crystal  functional  remark  result
melt-quenched amorphous tin indium tungsten oxide (In/(Sn+In+W) = 0.2, W/(Sn+In+W) = 0.2)  r2SCAN+rVV10  a learned potential made the glass; this method failed its lab check; its conductivities tend to be low  Allen-Feldman thermal conductivity (600 K) 0.803 W/(m K)
amorphous As27Si10Ge9Se54  r2SCAN+rVV10  a learned potential made the glass; this method failed its lab check; its conductivities tend to be low  Allen-Feldman thermal conductivity (600 K) 0.143 W/(m K)
melt-quenched amorphous hafnium silicon aluminum oxide (Si/(Hf+Si+Al) = 0.27, Al/(Hf+Si+Al) = 0.06)  r2SCAN+rVV10  a learned potential made the glass; this method failed its lab check; its conductivities tend to be low  Allen-Feldman thermal conductivity (600 K) 0.850 W/(m K)
melt-quenched amorphous Sb-Se (47 at.% Se, balance Sb)  r2SCAN+rVV10  a learned potential made the glass; this method failed its lab check; its conductivities tend to be low  Allen-Feldman thermal conductivity (100 K) 0.161 W/(m K); Allen-Feldman thermal conductivity (150 K) 0.171 W/(m K); Allen-Feldman thermal conductivity (200 K) 0.174 W/(m K); Allen-Feldman thermal conductivity (250 K) 0.176 W/(m K); Allen-Feldman thermal conductivity (400 K) 0.178 W/(m K); Allen-Feldman thermal conductivity (500 K) 0.179 W/(m K)
melt-quenched amorphous Sb-Te-Si-Se (28 at.% Te, 8 at.% Si and 5 at.% Se, balance Sb)  r2SCAN+rVV10  a learned potential made the glass; this method failed its lab check; its conductivities tend to be low  Allen-Feldman thermal conductivity (100 K) 0.138 W/(m K); Allen-Feldman thermal conductivity (150 K) 0.143 W/(m K); Allen-Feldman thermal conductivity (200 K) 0.145 W/(m K); Allen-Feldman thermal conductivity (250 K) 0.146 W/(m K); Allen-Feldman thermal conductivity (400 K) 0.147 W/(m K); Allen-Feldman thermal conductivity (500 K) 0.147 W/(m K)
melt-quenched amorphous titanium tantalum oxide (Ti0.79Ta0.21O2.105)  r2SCAN+rVV10  a learned potential made the glass; this method failed its lab check; its conductivities tend to be low  Allen-Feldman thermal conductivity (100 K) 0.463 W/(m K); Allen-Feldman thermal conductivity (150 K) 0.681 W/(m K); Allen-Feldman thermal conductivity (200 K) 0.844 W/(m K); Allen-Feldman thermal conductivity (250 K) 0.963 W/(m K); Allen-Feldman thermal conductivity (400 K) 1.16 W/(m K); Allen-Feldman thermal conductivity (500 K) 1.22 W/(m K)
amorphous Zn39In31Zr30 oxide  r2SCAN+rVV10  a learned potential made the glass; this method failed its lab check; its conductivities tend to be low  Allen-Feldman thermal conductivity (100 K) 0.473 W/(m K); Allen-Feldman thermal conductivity (150 K) 0.633 W/(m K); Allen-Feldman thermal conductivity (200 K) 0.742 W/(m K); Allen-Feldman thermal conductivity (250 K) 0.817 W/(m K); Allen-Feldman thermal conductivity (400 K) 0.931 W/(m K); Allen-Feldman thermal conductivity (500 K) 0.964 W/(m K)
melt-quenched amorphous IGZO (Ga:In:Zn = 39:39:22)  r2SCAN+rVV10  a learned potential made the glass; this method failed its lab check; its conductivities tend to be low  Allen-Feldman thermal conductivity (600 K) 0.876 W/(m K)